Simulation summary

compound  symmetry  system  functional  result
Cd2Zn4S5Se  R3m, no. 160  -  DFT (PBEsol)  cell volume per atom 21 Å³/atom
Au2CdGeSe2S2  P1  -  hybrid DFT (HSE06)  ρ_calc 6.382 g cm⁻³; average nearest-neighbor distance 2.335 angstrom; a 6.364 angstrom; unit-cell parameter b 6.379 angstrom; length of lattice vector c 6.801 angstrom; average distance from the Au site to its 4 nearest neighbors 2.795 angstrom
BiTeF  P6_3mc, no. 186  -  PBE0-1/3+SOC  cell volume per atom 29 Å³/atom
ScGaAlN3  I4mm, no. 107  under an applied pressure of 4 GPa  DFT (r2SCAN)  cell volume per atom 10 Å³/atom
Pb2SnZnSe4  Pm, no. 6  -  DFT (r2SCAN)  lowest optical phonon frequency at Γ (imaginary shown as negative) 16.48 cm-1; mean electronic dielectric constant ε_∞ 8.314; n_avg (long-wavelength limit, mean over directions) 2.883
Rh3Pd  I4/mmm  -  rSCAN  cell volume per atom 14 Å³/atom
B19 TiPt  Pmma, no. 51  shear strain of +3.38% between the [100] and [010] directions  hybrid DFT (HSE06)  calculated bandgap energy 0.0 eV
Sr3SeTe2  P-3m1  -  DFT (PBEsol)  bulk modulus K 38 GPa